DFT results

| crystal | symmetry | theory | result |
|---|---|---|---|
| Au2 Ge1 Sr1 | Cmcm | DFT-r2SCAN | Au–Ge nearest-neighbor distance 2.61 Å; Sr–Ge nearest-neighbor distance 3.12 Å |
| Gd1 Ge1 O6 Sb1 | P312 | DFT-r2SCAN | Ge–O nearest-neighbor distance 1.90 Å; Sb–O nearest-neighbor distance 1.98 Å; Gd–O nearest-neighbor distance 2.35 Å |
| Ba1 Br1 Ca1 P1 | R3m | r²SCAN+rVV10 | Ca–P nearest-neighbor distance 2.89 Å; Ba–P nearest-neighbor distance 3.11 Å; Ca–Br nearest-neighbor distance 3.24 Å |
| CuSeO3 | C2/m | r²SCAN+U+rVV10 | Se–O nearest-neighbor distance 1.70 Å; Cu–O nearest-neighbor distance 1.93 Å |
| K3LiPa3S8 | R-3m | r²SCAN+rVV10 | Pa–S nearest-neighbor distance 2.72 Å; Li–S nearest-neighbor distance 2.80 Å; K–S nearest-neighbor distance 3.14 Å |
| Co1 Ti1 Zn1 | P4mm | DFT-r2SCAN | Ti–Co nearest-neighbor distance 2.49 Å; Co–Zn nearest-neighbor distance 2.54 Å; dNN(Zn–Zn) 2.62 Å |
| Ga4 Mn1 Ni3 Y2 | P-4m2 | DFT-r2SCAN | Ni–Ga nearest-neighbor distance 2.35 Å; Mn–Ga nearest-neighbor distance 2.50 Å; Y–Ni nearest-neighbor distance 3.05 Å |
| Br4 Ga1 In1 Na2 | P2/m | r²SCAN+rVV10 | Na–Br nearest-neighbor distance 2.93 Å; Ga–Br nearest-neighbor distance 3.17 Å; In–Br nearest-neighbor distance 3.23 Å |